Calculations on titanium aluminide (space group P4/mmm) (L10 structure, in compression along [100], other stresses relaxed) with PBEsol (remark: not checked against measurements) yield an ideal compressive strength (first peak of the true stress) of 10.1 GPa and an engineering compressive strain at the peak stress of 14 %.